r2SCAN predicts that Sn substituting for Al at the coincidence interface of Al-terminated θ-CuAl2(001) with TiN(001) (one solute atom per 0.72 nm², matched at 1:4 surface cells, rotated by 0°, TiN strained by 0.3% and 0.3%) (remark: not checked against measurements; an idealized interface, with no sites tried inside the TiN) has a fracture-surface segregation energy of a substitutional solute relative to bulk CuAl₂, solute on the CuAl₂ side (negative if bound) of -0.84 eV.